Q: What does hybrid DFT (HSE06) give for WMnAl2O8 in Cmmm?
A: The computed largest gap near EF is 1.922 eV, the computed gap between the highest occupied and lowest unoccupied levels is 1.922 eV and the largest on-site spin moment is 2.910 μB.

Q: What does DFT (LDA) give for a carbon dopant on a silicon site (C_{Si}) in Zn2SiO4-II (1 in every 8 substituted) (remark: doubtful: it includes the strain energy of another functional's geometry)?
A: The substitution energy E_sub is 5.35 eV.